compound; space group; system; functional; remark; result
rock-salt SrPo; -; tellurium replacing polonium, 1 in 16; HSE06; -; "calculated largest gap near EF 2.255 eV; calculated HOMO-LUMO energy gap ΔEHL 2.255 eV"
ZnAg₄Ca₅; P4/mmm; (101) face, 14.3 Å film; r2SCAN+rVV10; -; surface energy 0.98 J m⁻²
K4IrO4; C2/m; N substituting for O, 1 in 16; HISS; -; "calculated largest gap near EF 2.874 eV; calculated HOMO-LUMO energy gap ΔEHL 2.874 eV; net spin magnetisation per cell 9 Bohr magnetons; max. atomic spin moment ms 1.527 Bohr magnetons"
Ru2PtNi; R3m; (11-20) surface, 6.7 Å film; r2SCAN; -; calculated bandgap energy 0.00 eV
PdCaBN; P4/nmm; strontium replacing calcium, 1 in 16; HSE06; -; "calculated largest gap near EF 0.308 eV; calculated HOMO-LUMO energy gap ΔEHL 0.308 eV"
Pt2Cu3; P42/m; neutral Cu vacancy (next to 6 Cu and 6 Pt), 40-atom cell, Cu-rich; r2SCAN+SOC; doubtful: it includes the strain energy of another functional's geometry; formation energy E_f 1.47 eV
PdNi2Sn; P4/mmm; In substituting for Sn, 25% In; LDA (VWN); -; N(E) within ~0.4 eV of EF 0.954 states/eV per atom
HfTaSe2Te2; C2/m; sheet, 1 layer; MS-B86bl; doubtful; work function Φ 4.62 eV